Calculated properties

Formula & Space group & System & Method & Change of the net moment by a vacancy [μB] \\
\hline
orthorhombic ordered Mg$_{0.5}$Cd$_{0.5}$Se & Pna2$_{1}$ & neutral vacant selenium site (Va$_{\mathrm{Se}}$) & r2SCAN+rVV10 & 0.00 \\